compound, system, functional, remark, preferred charge state for a Fermi level at the valence band top of amorphous InGaZnO4 [e], equilibrium charge state at EF = EC in a-InGaZnO4 [e]
oxygen vacancy with adjacent nitrogen substitution (2 N for 2 O) close to the interface of amorphous SiO2 on amorphous InGaZnO4 (model 2), 2.3 Å from interface 1 on the amorphous InGaZnO4 side, DFT (r2SCAN), one site in one model; shallow levels aren't counted; involves a charge at which two N have bonded as N2 or its anion; the defect moves or rebonds away from this site; its depth differs with its charge, 6, 5